First-principles data

1. α-cristobalite SiO2(101) with a single-silanol density of 4.9 nm⁻², band of the antisymmetric deformation of CH3 bonded to N (12 modes per cell) at the reacting site after the step Zr-O-H* + Hf(NMe2)4 → Zr-O-Hf(NMe2)3* + HNMe2 (earlier: ZrCl4 binds at O-H and loses Cl as HCl, then H2O replaces the grafted group's Cl with OH, releasing HCl (three times)), 1.6 nm² supercell: r2SCAN+rVV10 (remark: such values missed their lab check in r2SCAN+rVV10; the product may have lower forms) harmonic freq. (intensity-weighted avg.) 1474 cm^-1, harmonic freq. (deuterated, H → D) 1062 cm^-1